Within RPBE, a PtTiSi₂(100) slab in Pmn2₁, no. 31 (4.0 Å film) is found to have an electronic DOS in a window of about ±0.2 eV centered on the Fermi energy of 0.549 states/eV per atom.

Within DFT (r2SCAN), AlCuNi in I4mm, no. 107 is found to have an electronic DOS in a window of about ±0.2 eV centered on the Fermi energy of 0.432 states/eV per atom and an average Fermi velocity of 6.781 10⁵ m/s.

a hexagonal SnNi₃(0001) slab (8.4 Å film) was studied in DFT-PBE (remark: doubtful), where its electronic DOS in a window of about ±0.2 eV centered on the Fermi energy equals 0.921 states/eV per atom.

The (10-10) face of nickel monoaluminide (NiAl) in R-3m, no. 166 (4.7 Å film) was studied in DFT (r2SCAN), where its electronic DOS in a window of about ±0.2 eV centered on the Fermi energy equals 0.581 states/eV per atom.

Within rev-vdW-DF2, a W₂GeSi₃(110) slab in P4mm, no. 99 (4.6 Å film) (remark: doubtful) is found to have an electronic DOS in a window of about ±0.2 eV centered on the Fermi energy of 0.742 states/eV per atom.

a Ni₄Fe(100) slab in C2/m, no. 12 (7.2 Å film) was studied in optB88-vdW, where its electronic DOS in a window of about ±0.2 eV centered on the Fermi energy equals 1.440 states/eV per atom, its near-EF spin polarization equals -77.07 % and its highest spin moment of any atom equals 2.831 μ_B.

a bcc iron(001) slab (5.7 Å film) was studied in DFT (LDA), where its electronic DOS in a window of about ±0.2 eV centered on the Fermi energy equals 1.512 states/eV per atom, its near-EF spin polarization equals -67.69 % and its highest spin moment of any atom equals 3.028 μ_B.

Within DFT-PBEsol, a (0001) film of Ga13C2 (about 12 Å thick, with In for the outermost Ga) is found to have an electronic DOS in a window of about ±0.2 eV centered on the Fermi energy of 0.317 states/eV per atom.

The (110) face of chromium tetraboride (CrB₄) in Immm, no. 71 (9.6 Å film) was studied in DFT (LDA) (remark: doubtful), where its electronic DOS in a window of about ±0.2 eV centered on the Fermi energy equals 0.318 states/eV per atom.

a beta-strontium disilicide(110) slab (7.8 Å film) was studied in PBEsol+D3, where its electronic DOS in a window of about ±0.2 eV centered on the Fermi energy equals 0.469 states/eV per atom.

The (010) surface of FeB-type TiSi in Pnma (5.5 Å film) was studied in DFT (r2SCAN), where its electronic DOS in a window of about ±0.2 eV centered on the Fermi energy equals 0.489 states/eV per atom.

Within DFT (LDA), an isolated sheet of WReS₄ in Pm, no. 6 (1 layer) is found to have an electronic DOS in a window of about ±0.2 eV centered on the Fermi energy of 0.491 states/eV per atom.

Within DFT-PBEsol, the (311) surface of Cu in Fm-3m (4.3 Å film) is found to have an electronic DOS in a window of about ±0.2 eV centered on the Fermi energy of 0.350 states/eV per atom.

PdCo₂ in Immm, no. 71 was studied in vdW-DF, where its electronic DOS in a window of about ±0.2 eV centered on the Fermi energy equals 1.107 states/eV per atom, its average Fermi velocity equals 2.825 10⁵ m/s, its near-EF spin polarization equals -77.92 % and its highest spin moment of any atom equals 1.727 μ_B.

Within DFT-PBEsol, a (100) film of WMoSi4 (about 8 Å thick ({001} on the underlying tetragonal axes)) is found to have an electronic DOS in a window of about ±0.2 eV centered on the Fermi energy of 0.560 states/eV per atom.

Within DFT-PBEsol, a (111) slab of Pt₃Gd (about 9 Å thick, with Sc for the outermost Gd) is found to have an electronic DOS in a window of about ±0.2 eV centered on the Fermi energy of 0.967 states/eV per atom, a near-EF spin polarization of 1.20 % and a highest spin moment of any atom of 6.896 μ_B.

Within DFT (LDA), a Co₂VTiSi₂(100) slab in Pmn2₁, no. 31 (7.2 Å film) is found to have an electronic DOS in a window of about ±0.2 eV centered on the Fermi energy of 1.183 states/eV per atom.

Within DFT-PBEsol, a face-centered cubic platinum(001) slab (15.7 Å film) is found to have an electronic DOS in a window of about ±0.2 eV centered on the Fermi energy of 1.827 states/eV per atom.

Within WC, the (001) surface of rock-salt GeC in Fm-3m (15.2 Å film) is found to have an electronic DOS in a window of about ±0.2 eV centered on the Fermi energy of 0.399 states/eV per atom.

a TiZrHfN₃(010) slab in Imm2, no. 44 (9.0 Å film) was studied in DFT (r2SCAN) (remark: doubtful), where its electronic DOS in a window of about ±0.2 eV centered on the Fermi energy equals 0.444 states/eV per atom.

Within DFT-PBEsol, manganese(II) selenide (MnSe) in Fm-3m, no. 225 (remark: not the ground state) is found to have an electronic DOS in a window of about ±0.2 eV centered on the Fermi energy of 0.595 states/eV per atom, an average Fermi velocity of 5.744 10⁵ m/s, a near-EF spin polarization of -24.37 % and a highest spin moment of any atom of 3.877 μ_B.

Within r²SCAN+rVV10, rhombohedral bismuth in R-3m, no. 166 is found to have an electronic DOS in a window of about ±0.2 eV centered on the Fermi energy of 0.064 states/eV per atom.

Within DFT-PBE, a NiCoFe(100) slab in I4mm, no. 107 (6.2 Å film) is found to have an electronic DOS in a window of about ±0.2 eV centered on the Fermi energy of 1.017 states/eV per atom, a near-EF spin polarization of -69.48 % and a highest spin moment of any atom of 2.889 μ_B.

an IrRu(11-20) slab in R-3m, no. 166 (5.4 Å film) was studied in rev-vdW-DF2, where its electronic DOS in a window of about ±0.2 eV centered on the Fermi energy equals 1.198 states/eV per atom.

a WTa(100) slab in P2/m, no. 10 (3.8 Å film) was studied in DFT-PBE, where its electronic DOS in a window of about ±0.2 eV centered on the Fermi energy equals 1.071 states/eV per atom.

Within DFT (LDA), Zr₃CN₂ in Immm, no. 71 is found to have an electronic DOS in a window of about ±0.2 eV centered on the Fermi energy of 0.283 states/eV per atom.

Within DFT (LDA), ZrHfSe₂Te₂ in Pm, no. 6 is found to have an electronic DOS in a window of about ±0.2 eV centered on the Fermi energy of 0.221 states/eV per atom.

Within DFT-PBEsol, a ZrTi₂CN₂(110) slab in I4mm, no. 107 (6.5 Å film) (remark: doubtful) is found to have an electronic DOS in a window of about ±0.2 eV centered on the Fermi energy of 0.288 states/eV per atom.

an Al₂CuIr(110) slab in Cmme, no. 67 (10.8 Å film) was studied in rev-vdW-DF2, where its electronic DOS in a window of about ±0.2 eV centered on the Fermi energy equals 0.313 states/eV per atom.

Within WC, the (101) surface of Hf2Si in I4/mcm (14.0 Å film) is found to have an electronic DOS in a window of about ±0.2 eV centered on the Fermi energy of 0.563 states/eV per atom.

Within DFT-PBEsol, the (010) surface of NiCu2 in Immm (9.0 Å film) (remark: doubtful) is found to have an electronic DOS in a window of about ±0.2 eV centered on the Fermi energy of 0.808 states/eV per atom.

Within DFT (r2SCAN), the (10-10) surface of NbC in P63/mmc (16.2 Å film) is found to have an electronic DOS in a window of about ±0.2 eV centered on the Fermi energy of 0.433 states/eV per atom.